First-principles data

MgBaSeSO8 in R3, pressurized to 2.5 GPa / hybrid DFT (HSE06) / theoretical Eg^dir: 6.620 eV
Sr2Ca2Sb2Se in I4/mmm, on the lattice of Ba2Ca2Sb2Se / DFT (LDA) / theoretical E_gap: 0.8 eV
Pb5GaMn6Zr in P-6m2 / optB88-vdW (remark: not the ground state) / net magnetic moment μ: 1.4 μB per atom
Ni3ZnO7 in R-3 / PET-MAD-S 1.6 (machine-learned potential) / elastic tensor component C44: 16.06 GPa / Poisson's ratio (Voigt–Reuss–Hill average): 0.315
Cu5Ru in P4/mmm / PET-OMAD-S (machine-learned potential) / incompressibility: 173 GPa
Fe2HfSr3O9 in P4/mmm / SevenNet-l3i5 (machine-learned potential) / elastic tensor component C44: 68.47 GPa / Poisson's ratio (Voigt–Reuss–Hill average): 0.275 / longitudinal acoustic velocity (polycrystalline average): 6.271 km s⁻¹ / transverse elastic wave velocity in the polycrystal: 3.494 km s⁻¹ / θD^el: 494.4 K
GaCu3Pd4 in I4/mmm / PET-MAD-S 1.6 (machine-learned potential) / minimum optical phonon frequency ω_min at the Γ point (imaginary modes negative): 95.02 1/cm
CrGe2 in P6222 / DFT (r2SCAN) (remark: doubtful) / electron effective mass m*: 2.31 mₑ
Al5Cu4Rh in C2/m / SCAN+rVV10 / theoretical E_gap: 0.0 eV
ZrS2, two-dimensional structure / HSE06@PBE / theoretical E_gap: 2.3 eV
LaZrPt2Ge2 in P-3m1, on the lattice of LaZrNi2Ge2 / DFT (r2SCAN) / DOS near EF (about ±0.2 eV): 0.424 states/eV per atom
CrTiHf2N4 in Pmm2, +1.6% biaxial strain parallel to (100), zero out-of-plane strain / DFT-PBEsol / mean NN distance: 2.141 Å / shortest N–neighbor distance in the first coordination shell: 2.073 Å / longest N bond length in the first coordination shell: 2.264 Å
Zn2SbPO6 in Cmcm / DFT-PBEsol / formation enthalpy: -1.8 eV/atom
IrMgKCl6 in P312, keeping the RbMgIrCl6 lattice / DFT-PBEsol / energy at which optical absorption first reaches 10 per micrometre: 4.015 eV / reflectance (589 nm): 12.28 % / n at 589 nm: 2.079 / k at 589 nm: 0.011 / n at 193 nm: 1.674 / k at 193 nm: 0.976
IrPt9Mg2 in P4/mmm / optB86b-vdW (remark: doubtful) / net magnetic moment μ: 0.1 μB per atom
V5S4 in I4/m, uniaxial [001] strain of +1%, laterally clamped / DFT-PBEsol / theoretical E_gap: 0.0 eV
Al4Mg4Cr3 in Cm / BEEF-vdW / DOS near EF (about ±0.4 eV): 0.466 states/eV per atom / spin polarization near the Fermi level: -21.56 % / maximum local spin moment: 3.436 μB
Ti2Ca3O7 in Cmc21, biaxial ε∥ = +0.75%, (001) plane / DFT-PBEsol / cell volume per atom: 12 Å^3/atom
Ga5Al3TeSe7 in P3m1, at 1.5 GPa / HSE06+D3 / cell volume per atom: 24 Å^3/atom
Fe3Pb4O8I in P4/mmm, pressurized to 3 GPa / DFT (r2SCAN) / net magnetic moment μ: 0.9 μB per atom
CuCo4W in F-43m / EAM (force field) / minimum optical phonon frequency ω_min at the Γ point (imaginary modes negative): -44.14 1/cm
FeTa2Si2 in P4/mbm, pressurized to 6 GPa / DFT (r2SCAN) / cell volume per atom: 14 Å^3/atom
ordered Cd0.6Zn0.4Te in Cm, biaxial ε∥ = +1.6%, (100) plane / bond-order (force field) / cell volume per atom: 32 Å^3/atom
AuRhTa in I4mm / MACE-MPA-0 (machine-learned potential) / formation enthalpy: -0.4 eV/atom